Relaxed structures from a DFT study of interstitial Ni at the perfect screw dislocation in Si (Fd-3m)

They can include metastable forms and reference structures, such as a clean host or a free molecule. Learned potentials proposed many of the starting structures, and made any amorphous part.

The defect in the dipole's cell (NiSi576), relaxed in r2SCAN:
577
Lattice="20.3435 -18.8596 1.9249 19.8426 18.8596 -1.9245 0 0 15.3992" pbc="T T T"
Si 28.893 9.817 -0.958
Si 13.286 8.964 -0.685
Si 26.658 9.079 -0.736
Si 13.28 6.609 -0.623
Si 24.412 13.011 -0.575
Si 17.763 5.879 -0.461
Si 24.433 5.952 -0.544
Si 19.981 6.686 -0.452
Si 19.973 9.043 -0.492
Si 15.505 9.773 -0.55
Si 22.194 9.849 -0.537
Si 15.505 12.131 -0.516
Si 22.189 12.207 -0.484
Si 17.723 12.935 -0.442
Si 17.79 3.525 -0.323
Si 17.702 15.29 -0.311
Si 19.912 16.106 -0.291
Si 13.57 -0.452 0.048
Si 15.734 0.365 -0.031
Si 39.059 0.387 0.01
Si 19.849 18.458 -0.044
Si 5.595 0.441 0.081
Si 28.771 0.522 0.278
Si 24.647 -3.498 0.391
Si 13.505 -2.811 0.359
Si 5.486 2.786 0.359
Si 34.523 3.471 0.387
Si 32.304 2.647 0.508
Si 11.32 -3.701 0.643
Si 26.965 -2.735 0.605
Si 7.718 3.508 0.61
Si 11.309 -6.02 0.718
Si 7.711 5.882 0.707
Si 29.151 -6.678 0.846
Si 30.023 6.681 0.842
Si 29.148 -9.041 0.922
Si 30.027 9.037 0.919
Si 9.056 -6.684 1.043
Si 9.928 9.013 0.977
Si 9.927 6.649 1.053
Si 31.363 -5.904 1.192
Si 27.777 3.712 1.232
Si 27.773 6.026 1.167
Si 12.163 9.759 1.197
Si 25.547 9.852 1.238
Si 31.356 -3.529 1.288
Si 14.409 5.845 1.348
Si 25.546 12.216 1.301
Si 6.763 -2.664 1.379
Si 12.204 2.677 1.351
Si 16.632 6.647 1.44
Si 23.321 6.715 1.402
Si 16.626 9.003 1.392
Si 23.317 9.071 1.372
Si 18.846 9.809 1.433
Si 14.382 12.913 1.398
Si 4.544 -3.486 1.501
Si 33.586 -2.803 1.533
Si 25.563 2.928 1.503
Si 14.424 3.487 1.492
Si 21.103 5.908 1.481
Si 18.838 12.164 1.477
Si 21.056 12.971 1.465
Ni 25.346 -1.57 1.58
Si 10.285 -0.55 1.603
Si 18.913 2.739 1.636
Si 21.124 3.551 1.612
Si 21.028 15.324 1.606
Si 33.467 -0.458 1.811
Si 25.463 0.625 1.795
Si 23.318 -0.329 1.891
Si 2.196 0.417 1.907
Si 12.404 0.353 1.882
Si 18.988 0.389 1.901
Si 35.693 0.359 1.911
Si 16.782 -0.429 1.953
Si 6.675 -0.339 2.028
Si 19.156 -16.121 2.18
Si 21.367 -15.305 2.202
Si 21.267 -3.52 2.199
Si 16.833 -2.782 2.186
Si 21.347 -12.95 2.334
Si 19.095 -6.694 2.34
Si 14.621 -3.587 2.289
Si 23.484 -2.75 2.298
Si 35.652 2.703 2.263
Si 4.36 3.574 2.286
Si 16.881 -12.219 2.372
Si 23.566 -12.148 2.41
Si 16.877 -9.86 2.424
Si 23.567 -9.791 2.444
Si 19.1 -9.053 2.382
Si 14.635 -5.942 2.42
Si 21.315 -5.882 2.352
Si 14.657 -13.026 2.462
Si 25.804 -6.635 2.54
Si 10.155 -2.773 2.511
Si 12.418 -9.086 2.621
Si 25.789 -8.989 2.587
Si 12.42 -6.739 2.63
Si 28.116 -3.553 2.624
Si 31.142 3.467 2.552
Si 28.053 -5.906 2.734
Si 8.813 2.867 2.657
Si 31.146 5.837 2.692
Si 28.765 0.524 2.783
Si 8.71 0.561 2.932
Si 28.895 9.831 2.899
Si 7.936 -5.866 3.035
Si 11.06 5.848 3.047
Si 32.512 -6.75 3.116
Si 28.891 2.836 3.073
Si 26.663 9.078 3.144
Si 7.947 -3.497 3.154
Si 11.061 3.482 3.184
Si 13.284 6.634 3.233
Si 26.662 6.722 3.155
Si 13.279 8.996 3.172
Si 30.286 -2.791 3.261
Si 24.434 5.953 3.333
Si 15.505 9.781 3.302
Si 22.191 9.842 3.312
Si 15.498 12.138 3.335
Si 24.409 13 3.265
Si 17.756 5.871 3.387
Si 19.975 6.68 3.395
Si 19.97 9.037 3.355
Si 22.187 12.199 3.363
Si 17.717 12.942 3.41
Si 34.714 -3.591 3.452
Si 3.394 -2.717 3.483
Si 15.563 2.699 3.474
Si 17.778 3.515 3.523
Si 24.443 3.602 3.46
Si 17.693 15.298 3.543
Si 36.925 -2.785 3.554
Si 26.706 -0.409 3.622
Si 22.241 2.767 3.558
Si 19.904 16.11 3.565
Si 3.24 -0.377 3.822
Si 36.872 -0.431 3.784
Si 15.605 0.357 3.828
Si 22.297 0.413 3.831
Si 39.079 0.385 3.835
Si 19.83 18.459 3.83
Si 13.38 -0.459 3.93
Si 20.103 -0.398 3.855
Si 5.406 0.436 3.9
Si 32.481 0.351 3.857
Si 22.493 -16.093 4.101
Si 18.028 -15.346 4.138
Si 17.951 -3.569 4.126
Si 20.161 -2.749 4.105
Si 30.36 -0.557 4.137
Si 13.491 -2.803 4.208
Si 5.472 2.794 4.211
Si 34.514 3.485 4.249
Si 18.005 -12.99 4.276
Si 24.687 -12.932 4.338
Si 20.225 -12.183 4.268
Si 20.219 -9.826 4.31
Si 15.756 -6.728 4.332
Si 22.434 -6.666 4.304
Si 17.975 -5.924 4.258
Si 24.625 -3.536 4.272
Si 26.846 -2.718 4.34
Si 13.535 -12.248 4.433
Si 15.757 -9.085 4.364
Si 22.44 -9.024 4.353
Si 24.662 -5.886 4.424
Si 32.291 2.676 4.388
Si 26.911 -12.155 4.512
Si 13.537 -9.893 4.5
Si 26.914 -9.802 4.529
Si 11.259 -3.526 4.457
Si 7.658 3.682 4.497
Si 11.268 -5.9 4.554
Si 7.671 6.001 4.575
Si 29.162 -6.711 4.72
Si 30.018 6.648 4.683
Si 29.148 -9.063 4.782
Si 9.935 9.014 4.836
Si 30.019 9.012 4.762
Si 9.052 -6.666 4.902
Si 9.925 6.659 4.904
Si 31.41 -6.03 5.033
Si 27.803 5.878 5.027
Si 31.438 -3.712 5.121
Si 27.81 3.5 5.119
Si 12.162 9.772 5.077
Si 25.531 9.876 5.087
Si 6.772 -2.696 5.199
Si 12.213 2.648 5.229
Si 14.409 5.832 5.196
Si 16.627 9.001 5.24
Si 23.311 9.077 5.226
Si 25.532 12.229 5.154
Si 4.551 -3.502 5.338
Si 14.432 3.469 5.346
Si 21.095 5.911 5.33
Si 16.631 6.642 5.29
Si 23.31 6.722 5.259
Si 18.849 9.808 5.281
Si 18.843 12.165 5.323
Si 14.386 12.913 5.26
Si 21.063 12.974 5.313
Si 33.612 -2.814 5.391
Si 25.584 2.762 5.359
Si 8.69 0.53 5.453
Si 18.904 2.74 5.482
Si 21.114 3.555 5.457
Si 21.039 15.331 5.451
Si 25.688 0.406 5.612
Si 33.657 -0.454 5.689
Si 6.571 -0.372 5.733
Si 18.966 0.388 5.726
Si 16.777 -0.434 5.755
Si 23.462 -0.387 5.756
Si 2.194 0.415 5.806
Si 35.823 0.361 5.767
Si 12.3 0.323 5.876
Si 19.163 -16.125 6.024
Si 21.375 -15.315 6.048
Si 16.823 -2.785 6.026
Si 14.614 -3.595 6.134
Si 21.288 -3.535 6.063
Si 23.505 -2.727 6.13
Si 35.672 2.701 6.104
Si 4.357 3.573 6.142
Si 21.352 -12.959 6.182
Si 16.881 -12.214 6.225
Si 19.098 -9.052 6.235
Si 19.092 -6.696 6.194
Si 21.312 -5.891 6.206
Si 14.659 -13.018 6.323
Si 23.572 -12.157 6.26
Si 16.877 -9.856 6.276
Si 23.566 -9.801 6.294
Si 14.632 -5.95 6.26
Si 12.407 -9.092 6.443
Si 25.796 -9.029 6.434
Si 12.409 -6.734 6.431
Si 25.794 -6.67 6.381
Si 28.012 -3.508 6.409
Si 8.822 2.752 6.364
Si 31.121 3.48 6.432
Si 10.164 -2.883 6.503
Si 28.016 -5.876 6.557
Si 31.134 5.849 6.551
Si 30.357 -0.584 6.659
Si 28.891 9.813 6.741
Si 10.267 -0.578 6.78
Si 7.919 -5.861 6.894
Si 30.258 -2.89 6.943
Si 11.043 5.841 6.893
Si 32.509 -6.734 7.018
Si 7.916 -3.496 7.033
Si 11.03 3.474 7.008
Si 26.653 6.722 6.952
Si 13.287 8.963 7.017
Si 26.656 9.072 6.963
Si 28.913 2.753 7.07
Si 13.28 6.608 7.078
Si 24.412 13.011 7.126
Si 17.762 5.878 7.239
Si 24.44 5.919 7.158
Si 19.98 6.686 7.248
Si 19.973 9.043 7.208
Si 15.505 9.772 7.151
Si 22.193 9.852 7.166
Si 15.506 12.13 7.186
Si 22.188 12.209 7.217
Si 34.718 -3.593 7.315
Si 3.414 -2.719 7.325
Si 15.579 2.706 7.332
Si 24.453 3.559 7.278
Si 17.723 12.935 7.258
Si 36.924 -2.782 7.418
Si 22.237 2.764 7.393
Si 17.789 3.524 7.378
Si 17.704 15.29 7.391
Si 19.914 16.108 7.411
Si 32.391 0.32 7.562
Si 22.285 0.41 7.627
Si 13.569 -0.454 7.747
Si 3.37 -0.375 7.68
Si 20.078 -0.404 7.678
Si 26.664 -0.382 7.68
Si 36.87 -0.432 7.682
Si 15.733 0.364 7.669
Si 39.059 0.388 7.709
Si 19.849 18.459 7.655
Si 5.595 0.441 7.781
Si 20.152 -2.755 7.947
Si 22.488 -16.091 7.962
Si 18.039 -15.339 7.983
Si 17.941 -3.566 7.972
Si 28.779 0.529 7.979
Si 18.012 -12.985 8.123
Si 20.23 -12.18 8.114
Si 17.965 -5.922 8.108
Si 24.648 -3.51 8.108
Si 13.503 -2.813 8.058
Si 5.486 2.786 8.06
Si 34.523 3.47 8.087
Si 24.689 -12.931 8.198
Si 20.223 -9.824 8.158
Si 15.751 -9.083 8.215
Si 22.444 -9.021 8.202
Si 15.746 -6.726 8.184
Si 22.439 -6.665 8.154
Si 26.87 -2.701 8.243
Si 32.304 2.647 8.208
Si 13.523 -12.232 8.286
Si 13.523 -9.867 8.348
Si 24.662 -5.868 8.256
Si 11.318 -3.703 8.342
Si 7.718 3.507 8.311
Si 26.906 -12.135 8.412
Si 26.911 -9.786 8.408
Si 11.307 -6.022 8.417
Si 7.711 5.881 8.409
Si 30.014 6.669 8.542
Si 29.146 -9.038 8.627
Si 29.147 -6.674 8.551
Si 30.022 9.028 8.618
Si 9.056 -6.687 8.742
Si 9.927 9.016 8.68
Si 9.926 6.651 8.755
Si 31.362 -5.904 8.893
Si 27.749 3.684 8.937
Si 27.763 6.003 8.865
Si 12.163 9.76 8.897
Si 25.547 9.849 8.936
Si 31.353 -3.529 8.989
Si 14.41 5.844 9.049
Si 25.546 12.214 8.999
Si 6.763 -2.664 9.078
Si 12.204 2.676 9.051
Si 16.631 6.647 9.139
Si 23.324 6.706 9.094
Si 16.626 9.003 9.092
Si 23.319 9.065 9.068
Si 18.846 9.81 9.132
Si 14.381 12.913 9.098
Si 4.544 -3.485 9.2
Si 33.584 -2.803 9.236
Si 25.564 2.792 9.214
Si 14.424 3.486 9.192
Si 21.104 5.904 9.177
Si 18.839 12.165 9.177
Si 21.056 12.973 9.165
Si 10.284 -0.551 9.302
Si 18.914 2.736 9.333
Si 21.126 3.547 9.307
Si 21.029 15.326 9.307
Si 33.473 -0.458 9.509
Si 25.497 0.432 9.514
Si 23.332 -0.383 9.61
Si 2.196 0.418 9.607
Si 12.403 0.352 9.582
Si 18.986 0.386 9.598
Si 35.697 0.36 9.61
Si 16.78 -0.431 9.651
Si 6.675 -0.339 9.728
Si 19.156 -16.12 9.879
Si 21.367 -15.305 9.902
Si 21.277 -3.54 9.906
Si 16.83 -2.784 9.884
Si 21.347 -12.95 10.033
Si 19.089 -6.701 10.04
Si 14.618 -3.59 9.988
Si 23.487 -2.724 9.958
Si 35.655 2.704 9.963
Si 4.36 3.576 9.986
Si 16.88 -12.221 10.072
Si 23.566 -12.148 10.11
Si 16.875 -9.862 10.123
Si 23.566 -9.79 10.145
Si 19.097 -9.057 10.082
Si 14.632 -5.944 10.12
Si 21.307 -5.894 10.053
Si 14.657 -13.026 10.161
Si 25.792 -6.63 10.228
Si 10.154 -2.774 10.21
Si 12.414 -9.091 10.321
Si 25.786 -8.985 10.286
Si 12.418 -6.743 10.329
Si 28.04 -3.496 10.294
Si 31.152 3.481 10.252
Si 28.029 -5.865 10.414
Si 8.813 2.866 10.357
Si 31.152 5.846 10.392
Si 28.8 0.559 10.5
Si 8.71 0.56 10.632
Si 28.894 9.829 10.598
Si 7.935 -5.867 10.734
Si 11.06 5.847 10.746
Si 32.51 -6.749 10.816
Si 28.905 2.865 10.776
Si 26.663 9.075 10.841
Si 7.946 -3.498 10.854
Si 30.249 -2.774 10.934
Si 11.061 3.481 10.884
Si 13.284 6.634 10.933
Si 26.662 6.717 10.85
Si 13.279 8.997 10.871
Si 24.437 5.936 11.018
Si 15.505 9.781 11.001
Si 22.192 9.842 11.006
Si 15.498 12.138 11.034
Si 24.41 13 10.963
Si 24.451 3.583 11.136
Si 17.756 5.871 11.085
Si 19.975 6.681 11.09
Si 19.97 9.037 11.053
Si 22.188 12.199 11.061
Si 17.717 12.942 11.11
Si 34.712 -3.591 11.153
Si 3.395 -2.716 11.183
Si 15.563 2.698 11.172
Si 17.778 3.515 11.22
Si 17.694 15.299 11.243
Si 36.924 -2.784 11.255
Si 22.243 2.769 11.254
Si 19.905 16.11 11.265
Si 26.76 -0.334 11.392
Si 3.24 -0.376 11.521
Si 36.873 -0.431 11.484
Si 15.602 0.356 11.525
Si 22.288 0.418 11.523
Si 39.08 0.386 11.535
Si 19.829 18.46 11.531
Si 13.378 -0.46 11.629
Si 20.099 -0.401 11.551
Si 5.406 0.437 11.6
Si 32.496 0.355 11.556
Si 22.494 -16.092 11.801
Si 18.029 -15.344 11.838
Si 17.949 -3.569 11.824
Si 20.159 -2.752 11.799
Si 30.377 -0.549 11.834
Si 24.629 -3.486 11.945
Si 13.49 -2.804 11.907
Si 5.472 2.795 11.911
Si 34.518 3.488 11.949
Si 18.006 -12.988 11.976
Si 24.687 -12.93 12.038
Si 20.227 -12.179 11.968
Si 20.222 -9.821 12.01
Si 15.757 -6.727 12.033
Si 22.44 -6.657 12.004
Si 17.975 -5.924 11.959
Si 13.539 -12.243 12.133
Si 15.758 -9.083 12.064
Si 22.444 -9.016 12.054
Si 24.662 -5.848 12.108
Si 26.843 -2.655 12.06
Si 32.297 2.68 12.086
Si 26.911 -12.15 12.211
Si 13.539 -9.889 12.199
Si 26.911 -9.794 12.228
Si 11.258 -3.527 12.157
Si 7.657 3.684 12.196
Si 11.267 -5.901 12.254
Si 7.67 6.003 12.273
Si 29.148 -6.682 12.406
Si 30.02 6.654 12.383
Si 29.14 -9.043 12.475
Si 9.932 9.021 12.527
Si 30.021 9.017 12.462
Si 9.051 -6.667 12.601
Si 9.924 6.664 12.598
Si 31.401 -6.022 12.726
Si 27.804 5.887 12.727
Si 31.412 -3.703 12.801
Si 27.811 3.513 12.821
Si 12.16 9.776 12.773
Si 25.532 9.876 12.784
Si 6.773 -2.696 12.898
Si 12.214 2.648 12.928
Si 14.409 5.832 12.895
Si 23.31 6.723 12.943
Si 16.627 9.001 12.939
Si 23.311 9.077 12.918
Si 25.532 12.229 12.853
Si 4.552 -3.502 13.037
Si 14.433 3.469 13.045
Si 21.094 5.915 13.025
Si 16.632 6.642 12.989
Si 18.849 9.807 12.98
Si 18.843 12.164 13.022
Si 14.383 12.914 12.957
Si 21.064 12.973 13.011
Si 33.597 -2.812 13.083
Si 25.577 2.795 13.058
Si 21.112 3.562 13.149
Si 8.69 0.531 13.153
Si 18.903 2.741 13.178
Si 21.039 15.33 13.15
Si 25.681 0.454 13.337
Si 33.661 -0.453 13.39
Si 6.571 -0.372 13.433
Si 18.96 0.389 13.419
Si 16.774 -0.433 13.453
Si 23.459 -0.372 13.45
Si 2.194 0.416 13.506
Si 35.827 0.362 13.467
Si 12.301 0.323 13.576
Si 19.164 -16.123 13.724
Si 21.376 -15.313 13.748
Si 16.824 -2.784 13.724
Si 14.614 -3.594 13.833
Si 21.287 -3.528 13.755
Si 23.5 -2.715 13.815
Si 35.674 2.702 13.805
Si 4.357 3.574 13.841
Si 21.354 -12.956 13.882
Si 16.883 -12.211 13.925
Si 19.101 -9.049 13.935
Si 19.097 -6.692 13.894
Si 21.318 -5.884 13.907
Si 14.661 -13.015 14.022
Si 23.573 -12.152 13.961
Si 16.879 -9.854 13.976
Si 23.567 -9.795 13.994
Si 14.633 -5.948 13.96
Si 12.409 -9.089 14.143
Si 25.794 -9.01 14.129
Si 12.41 -6.732 14.131
Si 25.788 -6.645 14.077
Si 28.005 -3.483 14.101
Si 8.822 2.753 14.063
Si 31.123 3.481 14.13
Si 10.165 -2.883 14.203
Si 31.136 5.852 14.249
Si 28.012 -5.858 14.259
Si 30.358 -0.575 14.354
Si 10.267 -0.578 14.481
Si 7.919 -5.861 14.593
Si 30.258 -2.88 14.64
Si 11.043 5.843 14.588
Si 32.505 -6.729 14.712
Si 7.917 -3.496 14.733
Si 11.03 3.476 14.706
Si 26.655 6.731 14.652
Si 28.914 2.752 14.767
Si 34.71 -3.592 15.007
Si 3.414 -2.719 15.024
Si 15.58 2.707 15.032
Si 24.43 3.603 14.957
Si 36.919 -2.782 15.114
Si 22.226 2.781 15.088
Si 32.391 0.323 15.26
Si 22.271 0.431 15.31
Si 3.37 -0.376 15.379
Si 20.07 -0.393 15.372
Si 36.869 -0.433 15.383
Si 26.648 -0.344 15.376
Si 20.15 -2.742 15.636
Si 22.488 -16.091 15.662
Si 18.04 -15.337 15.683
Si 17.942 -3.562 15.671
Si 18.014 -12.983 15.823
Si 20.232 -12.176 15.814
Si 17.969 -5.919 15.807
Si 24.69 -12.93 15.897
Si 20.227 -9.82 15.858
Si 15.753 -9.08 15.915
Si 22.448 -9.012 15.903
Si 15.749 -6.723 15.883
Si 22.452 -6.653 15.856
Si 13.525 -12.229 15.986
Si 13.525 -9.865 16.047
Si 24.679 -5.852 15.973
Si 26.905 -12.13 16.108
Si 26.91 -9.78 16.102
